Simulation summary

| compound | case | functional | remark | relative reduction in κ_ph (300 K) [%] | extra thermal resistivity at room temperature [m K/kW] |
|---|---|---|---|---|---|
| α-gallia | La-for-Ga substitution (La_Ga), charge state 0, optimized geometry with off-center La, 1E20 defects/cc, directional average | HSE06 (partly with r2SCAN force constants) + T-matrix and Boltzmann transport | the same calculation in r2SCAN missed its lab check; the change in the bonds probably reaches beyond the atoms calculated | 17 | 14 |
| gallium(III) arsenide (GaAs) | Ta at an interstitial site (Ta_i), defect conc. 1E20/cm3, q = +2, 3 unpaired e⁻, excl. free-carrier scattering | HSE06 (partly with r2SCAN force constants) + T-matrix and Boltzmann transport | the same calculation in r2SCAN missed its lab check on dopants that give free carriers; the defect's scattering is probably a little low; leaves out scattering by the defect's spin or reorientation | 51 | 23 |